formula	symmetry	theory	density of states within about 0.2 eV of the Fermi level [states/eV per atom]	Drude plasma energy (mean over directions) [eV]	Drude plasma energy (in the basal plane) [eV]	Drude plasma energy (along c) [eV]	resistivity times mean free path, ρλ (mean over directions) [10⁻¹⁶ Ω m²]	resistivity times mean free path, ρλ (in the basal plane) [10⁻¹⁶ Ω m²]
Ag2LaInSi	I4mm	DFT-r2SCAN	0.361	4.649	4.269	5.330	16.72	20.02